Q: What does r2SCAN+U+rVV10 give for trigonal CsNiInCl<sub>6</sub> (P312)?
A: The net moment is 0.22 μB/atom.

Task: estimate the DFT-r2SCAN result for monoclinic Mn<sub>2</sub>PtAu<sub>6</sub> (C2/m).
Answer: net moment 0.00 μB/atom

Task: estimate the r2SCAN+U result for SrMnAsO6 (P312).
Answer: net moment 0.22 μB/atom

Q: What does DFT-r2SCAN give for tetragonal Ni<sub>8</sub>As (I4/mmm)?
A: The net moment is 0.45 μB/atom.